When LaCr4C4 [I4/m] is calculated with DFT-r2SCAN, the net magnetic moment is 0.00 μB/atom. We ran r²SCAN+rVV10 on BaAg2F5 [C2/m] and found that its net magnetic moment is 0.00 μB/atom. We ran r²SCAN+U+rVV10 on monoclinic I₃MnNa [P2₁/m] and found that its net magnetic moment is 0.00 μB/atom. We ran DFT-r2SCAN on monoclinic PPa₆S₅ [C2/m] and found that its net magnetic moment is 0.17 μB/atom. We ran DFT-r2SCAN on tetragonal Fe₂IrPt [I4/mmm] and found that its net magnetic moment is 0.00 μB/atom. When Ti3PdPt2Zn2Al [Amm2] is calculated with DFT-r2SCAN, the net magnetic moment is 0.05 μB/atom. We ran DFT-r2SCAN on orthorhombic AcLiN₄Np₂ [Cmcm] and found that its net magnetic moment is 0.00 μB/atom. When Cr4ZnGaN2 [P-6m2] is calculated with DFT-r2SCAN, the net magnetic moment is 0.00 μB/atom.